* orthorhombic Cs₂LiSrBr₅ in Cmc2₁: r2SCAN+rVV10 nearest neighbours (Li–Br) 2.43 Å, nearest neighbours (Sr–Br) 2.97 Å, nearest neighbours (Cs–Br) 3.48 Å
* C6H7K2NO9S in P-1: r2SCAN+rVV10 bulk modulus 23 GPa
* La2RhZn in P21/m: r²SCAN elastic constant (C46) 2.1 GPa
* tetragonal TlBiPa₂O₈ in I4̄: r²SCAN electrons per atom (filled shells, Bi 6p) 1.1, band centre from the valence band top (filled shells, Bi 6p) -4.33 eV, electrons per atom (filled shells, Pa 6d) 1.5, band centre from the valence band top (filled shells, Pa 6d) -3.99 eV, electrons per atom (filled shells, Pa 5f) 1.4, band centre from the valence band top (filled shells, Pa 5f) -2.45 eV
* rhombohedral neodymium aluminate: r²SCAN (remark: 4f levels left out) gap slope with pressure -4.5 meV/GPa, calculated gap slope with log volume 0.94 eV, calculated least direct gap slope with log volume 1.18 eV, hydrostatic bulk modulus 208 GPa
* hexagonal ZrBeSi in P6₃/mmc: r²SCAN absorption of a small sphere in water (400 to 700 nm) 14 μm²/μm³, absorption of a small sphere in water (700 to 1350 nm) 5.1 μm²/μm³
* monoclinic Rb₂CeTe₃ in C2/m: r2SCAN+rVV10 energy above hull 63 meV/atom, cohesive energy 3.64 eV/atom, density 4.72 g/cm³, formation energy with spin-orbit coupling -1.396 eV/atom
* trigonal Sc₂Mg₃Ag₄ in P3̄m1: r²SCAN states at the Fermi level 0.57 per eV per atom
* Nb6O in C2/m: r²SCAN unscreened plasma energy of free electrons 3.84 eV, least unscreened plasma energy over polarisations 3.22 eV, lowest plasmon 10.10 eV, plasmonic quality −ε1/ε2 at 633 nm 0.06, sunlight absorbed by an opaque piece 38 %, daylight through a 10 nm film 18 %
* tetragonal NH₄InCl₄ in I4₁/a: r2SCAN+rVV10 shifted to the HSE06 gap onset of direct absorption at 1 per μm 5.12 eV, calculated onset above band gap 0.01 eV, onset of direct absorption at 10 per μm 5.60 eV, direct absorption at 589 nm 0.00 per μm, efficiency of an ideal solar cell 0.5 μm thick by direct absorption 0.0 %
* tetragonal CaMgAu in P4/nmm: r²SCAN formation energy -0.66 eV/atom
* trigonal BiAlTaO₆ in P312: r²SCAN absorption of a small sphere in water (400 to 700 nm) 13 μm²/μm³, absorption of a small sphere in water (700 to 1350 nm) 5.5 μm²/μm³
* monoclinic Hf₂CoGa₃ in Cm: r²SCAN electrons per atom (filled shells, Hf 5d) 3.1, band centre from the Fermi level (filled shells, Hf 5d) -2.38 eV, electrons per atom (filled shells, Co 3d) 7.8, band centre from the Fermi level (filled shells, Co 3d) -1.90 eV, electrons per atom (filled shells, Ga 4s) 1.0, band centre from the Fermi level (filled shells, Ga 4s) -7.29 eV
* rhombohedral CsUSeS in R3m: r2SCAN+rVV10 interband ε2 (3 eV) 0.43, interband ε2 (5 eV) 4.8
* tetragonal Sr₂Ag₃Sn₄Ge in P4̄m2: r²SCAN states at the Fermi level per eV per atom of its element (Sr 4d) 0.29, states at the Fermi level per eV per atom of its element (Ag 4d) 0.067, states at the Fermi level per eV per atom of its element (Sn 5s) 0.054, states at the Fermi level per eV per atom of its element (Sn 5p) 0.51, states at the Fermi level per eV per atom of its element (Ge 4s) 0.096, states at the Fermi level per eV per atom of its element (Ge 4p) 0.19
* orthorhombic RhSi₂ in Cmce: r²SCAN unscreened plasma energy of free electrons 4.28 eV, least unscreened plasma energy over polarisations 2.11 eV, lowest plasmon 21.16 eV, sunlight absorbed by an opaque piece 47 %, daylight through a 10 nm film 37 %, width of hyperbolic range 0.00 eV
* orthorhombic SrAg₂TeSe₄ in Imma: r2SCAN+rVV10 states at Fermi level with spin-orbit coupling 0.21 per eV per atom
* monoclinic Ag₂SnF₆ in P2₁/c: r²SCAN hole mass (along b) 5.0 m_e, hole mass (at 6° from the normal to the bc plane) 7.6 m_e, hole mass (at 6° from c) 40 m_e
* C4H8Cl3GaO in P21/m: r2SCAN+rVV10 calculated least direct gap 5.59 eV
* Ni7P3 in R-3: r²SCAN resistivity times mean free path along worst axis 20.6 ×10⁻¹⁶ Ω m²
* tetragonal CoPtSnO₆ in P4₂nm: r2SCAN+U calculated band gap 0.00 eV
* Ni2HfGe in P63/mmc: r²SCAN states at the Fermi level per eV per atom of its element (Ni 3d) 0.77, states at the Fermi level per eV per atom of its element (Hf 5d) 0.81, states at the Fermi level per eV per atom of its element (Ge 4s) 0.014, states at the Fermi level per eV per atom of its element (Ge 4p) 0.46
* Na2MnRh2S6 in C2/m: r²SCAN bulk over shear modulus 1.81, longitudinal sound speed 4.88 km/s, transverse sound speed 2.75 km/s, mean sound speed 3.06 km/s, Debye temperature 342 K, minimum lattice thermal conductivity 0.81 W/(m K)
* triclinic Cu₂Mn₃V(PO₄)₆ in P1: r2SCAN+U electron mass (at 7° from b) 4.6 m_e, electron mass (at 20° from the normal to the bc plane) 20 m_e